Calculated properties

| formula | case | method | remark | result |
|---|---|---|---|---|
| Si(100)-(2×1) surface with every surface dimer terminated by one Cl per atom | etch step (*O)2(*SiCl)SiCl + Cl(g) → (*O)2SiCl2 + *SiCl• (Cl• breaking the Si-Si dimer bond; O inserted in two of its back bonds), 1.18 nm² cell | r²SCAN+rVV10 | its electronic state is in doubt | length of the new Si-Cl bond in the product 2.00 Å |
| α-cristobalite SiO$_{2}$(101) with a surface fluorine density of 4.9 nm⁻² | etch step (*O)2SiF2 + Cl2(g) → (*O)SiClF2 + *OCl (Cl2 breaking the Si-O back bond; once the site has reacted with 1 HF), 1.63 nm² cell | r²SCAN+rVV10 | - | length of the new Si-Cl bond in the product 1.99 Å; length of the new O-Cl bond in the product 1.69 Å |